Calculated properties

* oxygen vacancy with added NH near the interface of orthorhombic HfO2(100) on amorphous SiO2, at a depth of 0.3 Å in orthorhombic HfO2, measured from interface 1: HISS (remark: one site in one model; shallow levels aren't counted; the passivant doesn't stay bonded at the defect; includes a wider rearrangement of the stack; a more oxidized form may be more stable; its depth differs with its charge) stable charge state with the Fermi level at the VBM of orthorhombic HfO2 4 e, stable charge state (EF at CBM of orthorhombic HfO2) 0.00 e